Calculated properties

Ti-substituted Pca2₁ ZrO2, 3.12% of cation sites, fully relaxed, one Zr31TiO64 special quasirandom structure (SQS), single-domain, x_1 along the long axis and x_3 along P, with P referenced to fluorite / r2SCAN+rVV10 (remark: not checked against measurements) / C11 351 GPa / C22 380 GPa / C33 369 GPa / C23 119 GPa / C13 97 GPa / C12 131 GPa
tetragonal Ru2Al3 (I4/mmm), r2SCAN lattice parameters and atomic positions / PBEsol / Sharvin conductance per unit area through the (001) plane 0.288 ×10¹⁵ S/m² / Sharvin conductance per unit area through the (100) plane 0.492 ×10¹⁵ S/m² / Sharvin conductance per unit area through the (110) plane 0.518 ×10¹⁵ S/m² / Sharvin conductance per unit area through the (101) plane 0.485 ×10¹⁵ S/m² / Sharvin conductance per unit area through the (111) plane 0.515 ×10¹⁵ S/m²